Simulation summary

| Formula | Case | Functional | Remark | Result |
|---|---|---|---|---|
| BH₂OH* → BHOH* + H* on Mo(111) | - | rev-vdW-DF2 | not checked against measurements | ΔrE for separately adsorbed species -0.21 eV |
| amorphous Al2O3 with 7.2 OH per nm² | reaction O-H* + Hf(NMe2)4 → O-Hf(NMe2)3* + HNMe2 (Hf(NMe2)4 = tetrakis(dimethylamido)hafnium) at a full inhibitor layer of acetylacetone (enol) (bound by Hacac + OH* → C5H7O2* + H2O; 3.6 per nm²), less one molecule per cell,, 1.11 nm² cell | rev-vdW-DF2//r2SCAN+rVV10 | not checked against measurements; one patch of a glass that a learned potential made; the separated products may be too high; the slab has a lower form | net reaction energy with reactants and products at infinite separation -0.14 eV |
| RuOF₂* → RuF₂* + O* on Ru(0001) | - | RPBE//rev-vdW-DF2 | this method puts whole depositions too far uphill | ΔrE for separately adsorbed species -0.58 eV |
| hydroxylated monoclinic ZrO2(-111), with 4.5 bridging OH per nm² | reaction O-H* + Hf(NMe2)4 → O-Hf(NMe2)3* + HNMe2 (Hf(NMe2)4 = tetrakis(dimethylamido)hafnium) at a full inhibitor layer of butanal (bound by butanal + H* → C4H9O*; 3.0 per nm²), 1.33 nm² cell | optB88-vdW//r2SCAN+rVV10 | not checked against measurements; the separated products may be too high | net reaction energy with reactants and products at infinite separation -1.02 eV |
| reaction Al(CH3CH(CH2)CH3)2(CH3)* → Al(CH3CH(CH2)CH3)2* + CH3* on Al-terminated Al3Ti(110) | - | r2SCAN+rVV10//rev-vdW-DF2 | this method puts whole depositions too far uphill | ΔrE for separately adsorbed species -0.23 eV |
| low-cristobalite SiO₂(101) with 4.9 single silanol groups per square nanometre | reaction O-InMe2* + O3 → O-InMe(CH2-OOOH)* (oxidant's insertion; following O-H* + InMe3 → O-InMe2* + CH4; the grafted In is bonded to one O and one OH of the surface), in-plane supercell area 1.63 nm² | RPBE//r2SCAN+rVV10 | not checked against measurements | ΔE_rxn from the separated reactants to the product -1.27 eV; E(product, best site found) − E(separated reactants) -1.43 eV |
| clean GaSb(110) surface | reaction Zn (adatom) + Ga (top layer) → Zn (top layer) + Ga (adatom) (an adatom's exchange into the top layer), in-plane supercell area 1.58 nm² | r2SCAN+rVV10 | not checked against measurements | reaction energy, E(products) − E(reactants) 0.17 eV |
| NH₃* → NH₂* + H* on Rh(111) already carrying 6.0 × 10¹⁴ N adatoms/cm² | slab cell with a surface area of 1.01 nm² | r2SCAN+rVV10//rev-vdW-DF2 | not checked against measurements; the layer rearranges into a lower form than its reference; the layer has a lower arrangement that the search missed; the slab's lower magnetic state isn't used | ΔrE for separately adsorbed species 0.73 eV |